{"compound": "monoclinic ZrO2", "space_group": "P21/c", "system": "C on O's site next to Mg on Zr's site, charge +1, spin 1/2, on the O site with 3 Zr at a mean 2.09 Å, about C1 symmetry, nucleus: Zr with 7 O at 2.05 to 2.30 Å, 3.0 Å from the atom with the most spin", "method": "PBEsol on HSE06 geometries", "remark": "this charge is never the stable one", "quadrupolar coupling constant of ⁹¹Zr [MHz]": -20.8, "site spin magnetisation (Voronoi-cell integration) [electrons]": 0.028}